DFT results

monoclinic pentavanadium octasulfide (C2/m, #12)
functional: PBEsol+DMFT
maximum dynamically screened moment of a d shell in the paramagnetic state: 1.885 μ_B
largest instantaneous d-shell magnetic moment: 2.357 μ_B